First-principles data

monoclinic ordered Hf₀.₅Zr₀.₅O₂ [Pc], gallium-on-hafnium substitution, polar orthorhombic phase, Hf and Zr in alternate (001) planes, charge -2, spin 1/2, about C1 symmetry, nucleus: Zr with 7 O at 2.01 to 2.29 Å, 3.46 Å from the atom with the most spin | DD-PBE0 on HSE06 geometries (remark: this charge is never the stable one; the isotropic part lacks core polarization) | anisotropic component (A∥ − A_iso)/2 of the ⁹¹Zr hyperfine tensor -0.63 MHz
monoclinic ZrO2 [P21/c], F on O's site next to a vacancy of O, charge 0, spin 1/2, on the O site with 4 Zr at a mean 2.21 Å and the O site with 3 Zr at a mean 2.09 Å, about C1 symmetry, nucleus: Zr with 6 O at 2.06 to 2.26 Å, 3.34 Å from the atom with the most spin | r2SCAN on HSE06 geometries (remark: hardly checked against measurements for such a metal; the orbital term is left out, and may be large; the isotropic part lacks core polarization; in a test radical the isotropic part was over 25% off the all-electron value) | anisotropic component (A∥ − A_iso)/2 of the ⁹¹Zr hyperfine tensor -4.36 MHz